Computed values

Crystal  Space group  Case  Functional  Remark  Highest Γ-point phonon frequency [cm⁻¹]
SnTa2  I4/mmm  -  DFT (r2SCAN)  without LO-TO splitting  197
Sr3PbS4  P4/mmm  at the lattice parameters of BaSr3S4  SevenNet-l3i5 (machine-learned potential)  without LO-TO splitting  214
Ba2ZrS2Te2  I4/mmm  -  SevenNet-l3i5 (machine-learned potential)  without LO-TO splitting  266
Cs2MnI5Br  I4mm  -  DFT (r2SCAN)  without LO-TO splitting  235